First-principles data

Crystal; Symmetry; System; Theory; Remark; Quadrupole coupling eQVzz/h of ²⁷Al [MHz]; Net spin on the atom (in its Voronoi cell) [electrons]
wurtzite AlN; P63mc, no. 186; germanium substitutional on aluminum paired with a germanium substitutional on aluminum (Ge_Al–Ge_Al), charge +1, spin 1/2, about Cs symmetry, nucleus: Al with 4 N at 1.87 to 1.89 Å, 3.17 Å from the atom with the most spin, mean of 2 alike; PBEsol on HSE06 geometries; this charge is never the stable one; -2.51; 0.005
corundum (Al2O3); -; gallium substitutional on aluminum paired with a zinc substitutional on aluminum (Ga_Al–Zn_Al), charge 0, spin 1/2, about C1 symmetry, nucleus: Al with 6 O at 1.83 to 1.98 Å, 1.88 Å from the atom with the most spin; r2SCAN on HSE06 geometries; HSE06, which gave the structure, may spread the hole too far; -2.11; -0.004